DFT results

Within B3LYP-D4/C-PCM with no outer waters, the [Pt(OH)3(H2O)3]⁺ cation in water (octahedral, singlet) is found to have a Pt–O_OH distance of 1.954 Å and a Pt–OH₂ distance of 2.107 Å.